DFT results

According to RPBE, a supported Cu_6 cluster on bare TaC(100) (lowest form found, unreacted with the surface) (remark: the same calculation in r2SCAN+rVV10 missed its lab check) has an energy per atom to break the cluster up completely into isolated adatoms on the surface of 0.75 eV, a detachment energy of one atom to an isolated adatom of 1.02 eV, an energy per metal atom referenced to the bulk phase of the metal of 0.53 eV, a binding energy per atom relative to free atoms (positive = bound) of 2.51 eV, a fragmentation energy, N → 4 + 2 atoms, both fragments adsorbed of 1.16 eV and a fragmentation energy, N → 3 + 3 atoms, both fragments adsorbed of 1.26 eV.
According to optB88-vdW//rev-vdW-DF2, the reaction HfHN* → HfN* + H* on Hf/N-terminated HfN(100) (remark: the same calculation in rev-vdW-DF2 missed its lab check; the program warned about an electronic state) has an energy barrier for the surface reaction from the adsorbed initial state of 0.79 eV.